Simulation summary

* NbO(AsO4) in Pnma: r²SCAN enthalpy of formation -2.10 eV/atom
* Mg2Ni3Ga in R-3m: r²SCAN R(450 nm) 50 %, R(550 nm) 56 %, R(633 nm) 64 %, R(650 nm) 66 %
* RbMgMnBr5 in C2/c: r²SCAN+U+rVV10 shifted to the HSE06 gap n(0) 1.77, electronic contribution to the dielectric constant 3.13, 589 nm refractive index 1.81, zero-frequency electronic birefringence Δn(0) 0.030, birefringence Δn at 589 nm 0.034, νd 32
* Ca2MgSb2 in Cmc2_1: r²SCAN+rVV10 mean atomic volume 29.6 Å3/atom
* Zr2ON2 in P1: r²SCAN electron mass 8° off the [011] direction 0.63 m_0, electron mass 11° off the [110] direction 0.76 m_0, electron mass 10° off the [101] direction 0.91 m_0
* RbIn2CrF6 in Pnnm: r²SCAN+U Js 0.19 T
* Ag3Ga in Pmmn: r²SCAN average interband ε₂ between 800 and 2500 nm 31
* Mn2TaO5 in Cmcm: r²SCAN+U Vzz(Mn) 3.15 ×10²¹ V/m², EFG asymmetry (Mn) 0.33, unsigned quadrupole coupling constant (QCC) of Mn 25.1 MHz, frequency of the uppermost Mn NQR line 7.39 MHz, Vzz(Ta) 8.42 ×10²¹ V/m², EFG asymmetry (Ta) 0.68
* ZnAl5 in Cm: r²SCAN spectral extent of optical hyperbolicity 0.00 eV, average interband ε₂ between 800 and 2500 nm 81
* HfTcCoSn in F-43m: HSE size of the largest magnetic moment inside any cobalt atomic sphere 1.45 Bohr magnetons
* CdGeBi2 in I-42d: HSE bandgap calculated with spin–orbit coupling (SOC) 0.00 eV
* NiPt6Zn5 in Immm: r²SCAN minimum platinum–zinc bond distance d_min 2.61 Å, minimum nickel–platinum bond distance d_min 2.65 Å
* GeTe2F12 in Pnnm: r²SCAN electron band mass 1.10 m_0
* Cs3NaU3Se8 in R-3m: r²SCAN+rVV10 U magnetic moment 2.02 Bohr magnetons
* orthorhombic perovskite scandium orthoaluminate: r²SCAN elastic constant C44 127 GPa, elastic constant C55 120 GPa, elastic constant C66 168 GPa
* Mo2Se3S in P3m1: r²SCAN + spin-orbit coupling valence-band spin-splitting energy 0.00 meV, conduction-band spin splitting 13 meV